{"formula": "Hf0.5Zr0.5O2:(La,V) in the polar Pca2₁ phase, on 9.38% and 9.38% of cation sites respectively", "case": "relaxed lattice parameters and positions (zero stress), one Hf13Zr13La3V3O64 SQS, no configurational averaging", "xc": "r2SCAN+rVV10", "remark": "the polar phase is strongly distorted", "La effective coordination number": 6.8, "average bond length of La [Å]": 2.387, "Hf effective coordination number": 6.1, "average bond length of Hf [Å]": 2.111, "Zr effective coordination number": 6.3, "average bond length of Zr [Å]": 2.133}
{"formula": "3C-carborundum", "case": "Zn_Si defect, 3C polytype, charge 0, spin 1, about C3v symmetry, nucleus: C with 3 Si at 1.84 Å and 1 Zn at 1.96 Å, 3.36 Å from the atom with the most spin", "xc": "HSE06", "isotropic ¹³C hyperfine coupling constant [MHz]": -3.56, "b(¹³C) (where A∥ = a + 2b) [MHz]": -1.13, "atomic spin population (Voronoi partitioning) [electrons]": 0.029, "PAW-sphere p spin population of the atom [electrons]": 0.018}
{"formula": "aqueous conversion of [Sn(C2H3O2)2(H2O)2] (distorted seesaw, singlet, ligand bound by 2 carboxyl O) to [Sn(C2H3O2)2(H2O)] (seesaw, singlet, ligand bound by 3 carboxyl O)", "case": "balanced by liquid water; ligand, in any protonation state: acetate", "xc": "LC-ωPBE-D3(BJ)/SMD//B3LYP-D4 with no outer waters", "remark": "not checked against measurements", "ΔG⦵ at 25 °C [kJ mol⁻¹]": -14.2}
{"formula": "aqueous reaction CH3C(O)OOH + H16GeO2Si9 (SMILES [OH][Ge]1([OH])[SiH]2[SiH2][SiH]3[SiH2][SiH]([SiH2]2)[SiH2][SiH]1[SiH2]3) → CH3COOH + H16GeO3Si9 (SMILES [OH][Ge]1([OH])[O][SiH]2[SiH2][SiH]3[SiH2][SiH]([SiH2]2)[SiH2][SiH]1[SiH2]3)", "case": "solutes in molecular (undissociated) form, 1 M in pure water, implicit solvation only", "xc": "r2SCAN-D4/SMD//B3LYP-D4", "remark": "checked against only a few measurements", "Gibbs free energy change for the reaction at 25 °C [kJ mol⁻¹]": -418.3}